DFT results

According to r2SCAN+SOC, FeRh3 (Cmmm) has a magnetic anisotropy constant K of 0.56 MJ/m³ and a MAE of 0.19 meV per magnetic atom.
According to r2SCAN+SOC, Al4Cr2Sc (I4/mmm, tetragonal) has a magnetic anisotropy constant K of -0.34 MJ/m³ and a MAE of -0.12 meV per magnetic atom.